{"formula": "ZnAl₄ON₄", "sg": "R3m", "xc": "r²SCAN", "calculated band gap [eV]": 2.0}
{"formula": "α-CoV₂O₆", "xc": "r2SCAN+U", "energy of formation [eV per atom]": -2.1}
{"formula": "ScZr₄Os₅", "sg": "P4/m", "xc": "r²SCAN", "volume [Å³ per atom]": 17}
{"formula": "MgHg₂Se₃", "sg": "Cmc2₁", "xc": "DD-RSH-CAM with spin-orbit coupling", "calculated band gap [eV]": 1.4}
{"formula": "MoN₂H₂", "sg": "P6₃/mmc", "xc": "an optimally tuned hybrid with spin-orbit coupling", "calculated band gap [eV]": 2.5}
{"formula": "CoAsTe", "sg": "Pbca", "xc": "r2SCAN+rVV10", "volume [Å³ per atom]": 18}
{"formula": "α-PbO2-type ZnF₂", "xc": "HSE", "net moment [μB per atom]": 0.0}
{"formula": "CuPdO₂", "sg": "I4₁22", "case": "temperature: 400", "xc": "Boltzmann equation in r2SCAN+U", "mean width of the phonons, as a share of their frequency, at 400 K by the Boltzmann equation in r2SCAN+U [%]": 0.80, "share of the lattice thermal conductivity that is tunnelling between modes at 400 K by the Boltzmann equation in r2SCAN+U [%]": 0.62}
{"formula": "MgPdCu₂AuBi", "sg": "Cm", "xc": "GGA-PBEsol", "bulk modulus [GPa]": 113}
{"formula": "CrO₃", "sg": "Pnma", "xc": "HSE", "calculated band gap [eV]": 3.4, "observed": "CrO3 (Ama2): optical gap 2.0 eV (crystalline)"}
{"formula": "Be2SiO4", "sg": "I-42d", "case": "temperature: 300, grain: 20", "xc": "r²SCAN", "lattice thermal conductivity along c at 300 K by the Boltzmann equation in r2SCAN [W/(m K)]": 84.28}
{"formula": "TlLaMo₂O₈", "sg": "I4̄", "xc": "an independent-particle absorption spectrum (r2SCAN, shifted to HSE06's gap)", "calculated height of the onset of absorption above the band gap [eV]": 0.18, "birefringence at 589 nm": 0.079, "refractive index at 589 nm": 2.28}